Calculated properties

- melt-quenched amorphous InGaZnO4 (quench rate 270 K/ps), Ga atom (bonded to 4 O; 3.79 Å from the defect) at interstitial H (charge -1; as H on metal; nearest metals In at 1.9 Å, In at 1.9 Å, Zn at 2.9 Å, Ga at 3.1 Å and Zn at 3.7 Å): r2SCAN (remark: such values missed their lab check; a learned potential made the glass; usually not the lowest form at this charge) quadrupole coupling C_Q of ⁷¹Ga 35.8 MHz, field-gradient asymmetry η 0.24